First-principles data

crystal	space group	system	method	valence band maximum below the vacuum level [eV]
AgAlSSe (11-1)	#9	top layer Se, then Al, from the bulk band edges	HSE06	6.65